First-principles data

Calculations on Ru-99 Mossbauer data on RuCuAl [Cmmm] with r2SCAN yield a Ru isomer shift relative to Ru metal of -0.41 mm/s, a Ru Mössbauer quadrupole coupling constant e²qQ of -0.19 mm/s, a principal EFG component Vzz at the Ru site of -2.49 ×10²¹ V/m² and an asymmetry parameter η of the Ru EFG tensor of 0.49.

Calculations on magnetoplumbite-type SrFe12O19 with r²SCAN+U yield a 3d orbital population per Fe atom (occupied states) of 5.7, a centre of gravity of the occupied Fe 3d states with respect to the top of the valence band of -5.82 eV, a 2p orbital population per O atom (occupied states) of 5.2 and a centre of gravity of the occupied O 2p states with respect to the top of the valence band of -3.22 eV.

With r2SCAN, we obtain for SrY2H8 [Immm] a 4d orbital population per Y atom (occupied states) of 2.0, a centre of gravity of the occupied Y 4d states with respect to the top of the valence band of -3.49 eV, a 1s orbital population per H atom (occupied states) of 1.3 and a centre of gravity of the occupied H 1s states with respect to the top of the valence band of -3.62 eV.

Calculations on Sc2Pd3In [P-3m1] with r2SCAN yield an elastic constant C11 of 193 GPa, an elastic constant C12 of 95.9 GPa, an elastic constant C13 of 91.7 GPa, an elastic constant C33 of 201 GPa, an elastic constant C44 of 31.9 GPa and an elastic constant C14 of 13.8 GPa.

Calculations on Cs3In2I5Br2 [I4/mmm] with r²SCAN+rVV10 yield an imaginary part of the interband dielectric function at 0.5 eV of 5.6, an imaginary part of the interband dielectric function at 0.75 eV of 0.55, an imaginary part of the interband dielectric function at 1 eV of 0.00, an imaginary part of the interband dielectric function at 1.25 eV of 0.00, an imaginary part of the interband dielectric function at 1.5 eV of 0.00 and an imaginary part of the interband dielectric function at 2 eV of 0.08.

With r2SCAN, we obtain for Nb2VB6 [P6/mmm] a magnitude of e²qQ/h at the V site of 1.75 MHz and a highest V NQR frequency of 0.374 MHz.

With r2SCAN, we obtain for LaScSi [P4/nmm] (remark: metallic, and in good metals electrons carry most of the heat) a bulk-to-shear modulus ratio of 1.62, a speed of longitudinal sound waves of 5.07 km/s, a transverse sound velocity of 2.95 km/s, an average elastic wave velocity vm of 3.27 km/s, a Debye temperature of 331 K and a lower limit of lattice thermal conductivity of 0.70 W/(m K).

Calculations on Ti4NbB6 [Cmmm] with r2SCAN yield a mean atomic volume of 10.2 Å^3/atom.

With r2SCAN, we obtain for Sc2Hf3Zn2 [R3m] a ⟨ε2^inter⟩ (800–2500 nm) of 37.

Calculations on Sc11Zn4Al9 [Cmmm] with r2SCAN yield a theoretical VBM–CBM gap of 0.00 eV.

Calculations on Na2PbP4O12 [P4/nbm] with r2SCAN yield a 2p orbital population per O atom (occupied states) of 5.0 and a centre of gravity of the occupied O 2p states with respect to the top of the valence band of -3.02 eV.

With r²SCAN+rVV10, we obtain for Ga2TeSeS [Cc] a 4s orbital population per Ga atom (occupied states) of 1.1, a centre of gravity of the occupied Ga 4s states with respect to the top of the valence band of -7.47 eV, a 4p orbital population per Ga atom (occupied states) of 1.8, a 5s orbital population per Te atom (occupied states) of 1.7, a centre of gravity of the occupied Te 5s states with respect to the top of the valence band of -11.04 eV and a 5p orbital population per Te atom (occupied states) of 4.1.

With r²SCAN+rVV10, we obtain for Ba2C2I [P-1] an elastic constant C11 of 52.5 GPa, an elastic constant C12 of 25.1 GPa, an elastic constant C13 of 23.9 GPa, an elastic constant C22 of 48.6 GPa, an elastic constant C23 of 24.1 GPa and an elastic constant C33 of 44.0 GPa.

With r²SCAN shifted to the HSE06 gap, we obtain for SrB2C2 [I4/mcm] a refractive index at 589 nm (E ⊥ c) of 3.15 and a RI at 589 nm (along c) of 1.92.

Calculations on BiSc5Se4 [Immm] with r2SCAN yield a reflectivity for light of wavelength 450 nm of 27 %, a reflectivity for light of wavelength 550 nm of 24 %, a reflectivity for light of wavelength 633 nm of 27 % and a reflectivity for light of wavelength 650 nm of 28 %.

Calculations on WFe3 [P4/mmm] with r2SCAN yield a W-site μ_spin magnitude (incl. SOC) of 0.31 Bohr magnetons and a total spin magnetic moment with spin-orbit coupling of 6.69 μB per formula unit.